Computed values

* NO_ads → N_ads + O_ads on CoSi₂(111), Si-terminated: r2SCAN+rVV10//rev-vdW-DF2 (remark: not checked against measurements; the surface itself rearranges) energy of reaction with all species adsorbed separately -1.63 eV
* the reaction H2* → 2 H* on Al/Sc-terminated Al3Sc(111): rev-vdW-DF2 (remark: not checked against measurements) energy of reaction with all species adsorbed separately -0.59 eV
* OH_ads → H_ads + O_ads on RuAl(100), Al-terminated: r2SCAN+rVV10//rev-vdW-DF2 (remark: not checked against measurements) energy of reaction with all species adsorbed separately 0.29 eV
* the reaction N2H4* + Cl* → NH2NH* + HCl* on Rh(111) precovered with 6.0 Cl per nm², 1.01 nm² cell: r2SCAN+rVV10//rev-vdW-DF2 (remark: not checked against measurements; the slab's lower magnetic state isn't used) energy of reaction with all species adsorbed separately 0.97 eV
* dissociation of adsorbed CH₃OH into CH₂OH* and H* on Si-terminated TaSi₂(10-12): r2SCAN+rVV10//rev-vdW-DF2 (remark: not checked against measurements) energy of reaction with all species adsorbed separately -0.46 eV
* bare (110) face of molybdenum, reaction HfCl4 → HfCl3* + Cl* at a full inhibitor layer of 3-hexyne (bound by hexyne → C6H9* + ½ H2; 3.3 per nm²), less one molecule per cell,, 1.54 nm² surface unit cell: r2SCAN+rVV10 (remark: not checked against measurements) adsorbed-product state energy with respect to the isolated reactants -2.18 eV
* bare TiN(100) slab, reaction MoO2Cl2 → MoO2Cl2* (between the inhibitors) at a full inhibitor layer of pivalic acid (bound by tBuCOOH → C5H9O2* + ½ H2; 3.9 per nm²), less one molecule per cell,, 1.78 nm² surface unit cell: optB88-vdW//r2SCAN+rVV10 (remark: not checked against measurements) adsorbed-product state energy with respect to the isolated reactants -2.67 eV
* the reaction CH3CH2OH* → CH3CHOH* + H* on Ru(0001) precovered with 1.3 PhEt per nm², 1.59 nm² cell, PhEt: ethylbenzene: RPBE//rev-vdW-DF2 (remark: not checked against measurements) energy of reaction with all species adsorbed separately 0.15 eV